## Ag2ScAlS2Te2 (C2, #5)
GW (G0W0 from HSE06) results
computed minimum direct band gap: 2.606 eV

## SrO2 (strontium dioxide) (Pnma, #62), (010) biaxial strain, ε = +1%
LDA results
computed minimum direct band gap: 2.715 eV

## ordered Zn2PBr0.5Cl0.5 (I-4, #82)
HSE12s results
computed minimum direct band gap: 3.049 eV

## C16H14IN3S2 (P1), at 6 GPa
rVV10 results
computed minimum direct band gap: 2.314 eV

## C6H4N2O4 (P21/c, #14)
HSE06+D3(BJ) results
computed minimum direct band gap: 3.311 eV
median energy of optical excitations: 6.763 eV

## C2H4N2NiS4 (P21/c, #14)
HSE06 results
computed minimum direct band gap: 3.182 eV

## CdClI (P21/m, #11), +1.2% axial strain in the [001] direction
TASK results
computed minimum direct band gap: 4.159 eV

## Sr2HfPtO6 (Fm-3m)
DD-RSH-CAM results
computed minimum direct band gap: 4.842 eV
median energy of optical excitations: 10.42 eV

## Pb2ZnS2Se (Cmc21, #36), -1.5% equibiaxial strain in (001), other strain components zero
WC results
computed minimum direct band gap: 1.442 eV

## SrHfPb2O6 (F-43m)
r2SCAN results
computed minimum direct band gap: 3.069 eV

## Si2N2O (Cmc21), +2.4% shear strain between [100] and [010]
PBEsol+D3(BJ) results
computed minimum direct band gap: 5.017 eV

## Cd3ZnS3Se (R3m), on the lattice of Pb3ZnS3Se
LDA results
computed minimum direct band gap: 0.169 eV